## monoclinic Hg₂MgSTe₂ (Cm, no. 8)
DFT (PBEsol) results
lowest optical phonon frequency at Γ (imaginary shown as negative): 23.17 cm^-1

## monoclinic Mn₄Pd₄Fe (C2/m, no. 12)
DFT (PBEsol) results
remark: not the ground state
lowest optical phonon frequency at Γ (imaginary shown as negative): 83.30 cm^-1

## orthorhombic FeMnGe (Pmmn, no. 59)
DFT (PBEsol) results
lowest optical phonon frequency at Γ (imaginary shown as negative): 87.96 cm^-1

## tetragonal CrLaSi (P4/nmm, no. 129)
MACE-MPA-0 (machine-learned potential) results
lowest optical phonon frequency at Γ (imaginary shown as negative): 72.09 cm^-1

## trigonal Zn₃Pb₃S₂Se₄ (P3m1, no. 156)
DFT (PBEsol) results
lowest optical phonon frequency at Γ (imaginary shown as negative): -26.17 cm^-1

## monoclinic Sn₄Se₅S₃ (Pm, no. 6)
PET-MAD-S 1.6+D3(BJ) (machine-learned potential) results
lowest optical phonon frequency at Γ (imaginary shown as negative): 24.06 cm^-1

## CuAl3P2Se2 (P-4m2)
DFT (PBEsol) results
lowest optical phonon frequency at Γ (imaginary shown as negative): 57.55 cm^-1

## tetragonal AuMgBaSi₂ (I4̄m2, no. 119)
MACE-MPA-0 (machine-learned potential) results
lowest optical phonon frequency at Γ (imaginary shown as negative): 56.59 cm^-1

## SnHg2STe2 (P3m1)
SG4 results
lowest optical phonon frequency at Γ (imaginary shown as negative): 22.94 cm^-1

## rhombohedral CoNbSi (R3̄m, no. 166)
DFT (PBEsol) results
lowest optical phonon frequency at Γ (imaginary shown as negative): 144.7 cm^-1

## tetragonal AgPS₂ (P4mm, no. 99)
r2SCAN meta-GGA results
lowest optical phonon frequency at Γ (imaginary shown as negative): -277.8 cm^-1

## As₅P, 2D slab, biaxial strain ε∥ = +3%
DFT-LDA results
lowest optical phonon frequency at Γ (imaginary shown as negative): 28.31 cm^-1

## rhombohedral AlGaIn₅P₇ (R3m, no. 160)
PET-OMat-S (machine-learned potential) results
lowest optical phonon frequency at Γ (imaginary shown as negative): 32.84 cm^-1

## Rb2UF6 (P-62m)
LDA+U results
remark: doubtful
lowest optical phonon frequency at Γ (imaginary shown as negative): 57.62 cm^-1

## HfCo2Al (P4/mmm)
MACE-MPA-0 (machine-learned potential) results
lowest optical phonon frequency at Γ (imaginary shown as negative): 91.84 cm^-1

## triclinic C₂₆H₂₆S₂ (P1̄, no. 2)
r²SCAN+D3(BJ) results
lowest optical phonon frequency at Γ (imaginary shown as negative): 51.54 cm^-1